According to HSE06 hybrid DFT, Zr$_{4}$AsSe$_{5}$ (C2/m) ((001) in-plane biaxial strain of +2.4%) has a V/N of 24.3 Å³ per atom.
At the HSE06 hybrid DFT level, Li2MgCl2Br2 (Cmmm) shows a V/N of 21.6 Å³ per atom.
According to GLLB-SC, rhombohedral double perovskite TaBiBa$_{2}$O$_{6}$ (remark: doubtful) has an orientationally averaged effective hole mass (harmonic average) of 0.468 m_0.
According to HSE06 hybrid DFT, Sc$_{2}$LuLa$_{3}$O$_{9}$ (P3m1) ((0001) in-plane biaxial strain of -3%) has a CBM effective mass of 1.52 m_0.
According to vdW-DF3-opt2, WO3 (P4/nmm) (remark: doubtful) has an orientationally averaged effective hole mass (harmonic average) of 1.683 m_0.
According to HSE06 hybrid DFT, Ga$_{4}$Hg$_{3}$PdBa$_{2}$ (P$\bar{4}$m2) has a calculated electronic band gap of 0.00 eV.
According to HSE06 hybrid DFT, HfCdSiO$_{5}$ (C2/c) has a CBM effective mass of 0.44 m_0.
According to r2SCAN meta-GGA, BiPt$_{6}$Cr (P4/mmm) has a density of states within about 0.2 eV of the Fermi energy of 0.997 states/eV per atom, a degree of spin polarisation around E$_{F}$ of 47.05 % and a maximum local spin moment of 3.427 Bohr magnetons.
At the DFT (PBEsol) level, CoPdAu2In (P3m1) (+2% uniaxial strain along [0001]) shows a V/N of 17.7 Å³ per atom.
At the PET-MAD-S 1.6 (machine-learned potential) level, IrSbTe (P21/c) shows a V/N of 23.4 Å³ per atom.
According to AM05, Rh$_{8}$Mo (I4/mmm) (ε$_{biax}$ = -3% in the (001) plane, all other strains zero) has a density of states within about 0.2 eV of the Fermi energy of 0.960 states/eV per atom.
According to HSE06 hybrid DFT, chi-Co$_{3}$W ((0001) in-plane biaxial strain of +2.4%) has a calculated electronic band gap of 0.00 eV.
According to MACE-MPA-0 (machine-learned potential), Pd$_{2}$CoGe$_{4}$ (C2/m) has a ΔH$_{f}$ of -0.28 eV/atom.
At the DFT (PBEsol) level, CdCaBaAs$_{2}$ (Cmc2$_{1}$) shows a V/N of 27.5 Å³ per atom.
According to HSE06 hybrid DFT, Sn2BeCd3Se6 (P3m1) has a V/N of 29.4 Å³ per atom.
At the r2SCAN meta-GGA level, In$_{5}$AuSc (P4/mmm) (uniaxial strain ε = -3% along [001]) shows a mean transverse strain ε$_{trans}$ of 1.115 %.
According to HSE06 hybrid DFT, NaGe$_{6}$ (Cmcm) has a calculated electronic band gap of 0.00 eV.
According to r2SCAN+rVV10, PtSnTiSe$_{6}$ (P3m1) has a density of states within about 0.2 eV of the Fermi energy of 0.143 states/eV per atom.
According to HSE06+D3(BJ), W2Mo2S5Te3 (P3m1) (-1.6% uniaxial strain along [11-20]) has a calculated electronic band gap of 0.49 eV.
At the vdW-DF level, BiInHg$_{2}$Sr (C2/m) shows a V/N of 31.8 Å³ per atom.
At the PET-OMAD-S (machine-learned potential) level, Al$_{5}$CuIrTi (P3m1) ((0001) in-plane biaxial strain of +3%) shows a V/N of 15.9 Å³ per atom.
According to DFT (PBEsol), ordered GaSc$_{0.5}$Al$_{1.5}$N$_{2}$P (Cm) (remark: doubtful: it includes the strain energy of another functional's geometry) has a ΔH$_{f}$ of -0.85 eV/atom.
At the r2SCAN meta-GGA level, CoRhIrV (Pmmm) (P = 4 GPa) shows a V/N of 12.5 Å³ per atom.
At the rMS-RPBEl level, Au$_{4}$Ti (C2/m) shows a calculated electronic band gap of 0.00 eV.